Compound  Space group  Case  Theory  Remark  Theoretical band gap [eV]  measured
Na4In4As3P  P1  -  r2SCAN+rVV10  -  0.57  -
UPSe  P4/nmm, tetragonal  uniaxial ε_[001] = +2.4%, ε⊥ = 0  HSE06  -  0.00  -
Hf5AlC2  P-6m2  -  MN12-SX  -  0.00  -
Hf₄TaSe₈Te₂  P3m1, trigonal  -  HSE06  -  0.00  -
BaHfSe₃  P6₃/mmc, hexagonal  -  PBEsol  -  0.00  -
MgZr₂ScRu₂  I4/mmm, tetragonal  -  TPSS  -  0.00  -
InS  Pnnm  +3% shear strain between [010] and [001]  BLYP  -  1.41  unstrained InS (orthorhombic, Pnnm): band gap 2.07 eV (4.2 K)
TaIr₂In  P4/mmm, tetragonal  -  HSE06  -  0.00  -
Pt3Al  Pm-3m  -1% biaxial strain in the (111) plane  HSE06  -  0.00  -
GaBiSe₂Te  P3m1, trigonal  ε_biax = +1.6% in the (0001) plane, all other strains zero  HSE06+D3(BJ)  doubtful  0.21  -
Ti₂MnPt₂CoAl₂  P4̄m2, tetragonal  -  HISS  -  0.00  -
BaPdZn3  Pm-3m  -  HSEsol  -  0.00  -
Au3AsTe3  R3m  on the lattice of Tl3AsTe3  r2SCAN  -  0.00  -
Ti₃Rh₂In₃  P6̄2m, hexagonal  -  TM  -  0.00  -
MgCdZn4Se6  P3m1  -  HSE06  -  1.99  -
AlGaS₂Te  Pmm2, orthorhombic  -  WC  -  2.19  -
LiAg2TaSe4  I-4  -  GW (G₀W₀@r2SCAN)  -  2.15  -
Be₃Zn₃S₄Te₂  P3m1, trigonal  +0.75% (0001) biaxial strain  HSE06  -  2.35  -
V₂TaIr₉  P4/mmm, tetragonal  -  HSE06  -  0.00  -
ordered NbMo₀.₅W₀.₅O₅  P4̄m2, tetragonal  -  r2SCAN  -  0.00  -
FrKLuAgCl6  F-43m  -  WC  -  3.28  -
Ge₂BiIn₃Te₈  Pm, monoclinic  -  HSEsol  -  0.00  -
Ca2ZnWO6  Fm-3m  -  r2SCAN  -  3.07  -
Pb2CdZnSe4  Pm  at 2 GPa  DSH  -  1.81  -